DFT results

According to HSE06-D3(BJ)//r2SCAN+rVV10, the etch step (*Ge)GeBr3 + Br(g) → *Ge• + GeBr4(g) (Br• breaking the last Ge-Ge back bond; once the site has reacted with 2 HBr) on (2×1)-reconstructed Ge(100) carrying one H on every dimer atom (1.28 nm² cell) (remark: this method missed its lab check on barriers; a barrierless path may exist; a structure isn't fully relaxed; its electronic state is in doubt; semilocal DFT tends to lower or remove radicals' barriers) has an overall barrier including desorption (largest rise from any state to a later one) of 0.71 eV.

According to r2SCAN, a Cl(Se) center in cubic zinc selenide (charge +1, atom: Se with 4 Zn at 2.41 to 2.48 Å, 4.0 Å from the defect) has a ground-state q_Bader(Se) of -0.79 e and a Bader charge difference Δq of Se (defective minus pristine crystal) of 0.01 e.

At the r2SCAN+rVV10 level, SF6 adsorbed at the hydroxylated (111) facet of bixbyite-structured In2O3 bearing 3.4 bridging OH groups per nm² (coverage 0.56 per nm², intact) shows an adsorption-induced deformation energy of the surface of 0.00 eV, a deformation energy of the adsorbate of 0.00 eV, an interaction energy between the deformed adsorbate and the deformed surface of -0.41 eV and a non-local van der Waals contribution to the adsorption energy of -0.28 eV.

According to rev-vdW-DF2//r2SCAN+rVV10, the reaction Ga(C2H5)2* → GaC2H5* + H* + C2H4(g) (β-hydride elimination; the group's β H atom goes to a surface Ge atom that is three or more bonds from its site) at the two atoms of one dimer (Ge-Ga(C2H5)2 and Ge-H) on otherwise clean Si(001)-2×1, with its top layer of Ge (2.36 nm² cell) (remark: not checked against measurements; the surface rearranged as it relaxed) has an Ea of 0.84 eV and a back-reaction barrier from the surface-bound products of 0.60 eV.